Simulation summary

Q: What does PET-OMAD-S (machine-learned potential) give for AlB3N3As [#6] (remark: doubtful: it includes the strain energy of another functional's geometry)?
A: The formation energy is -0.62 eV per atom.

Task: estimate the PBEsol result for Sc5SeP4 [R-3m].
Answer: formation energy -1.63 eV per atom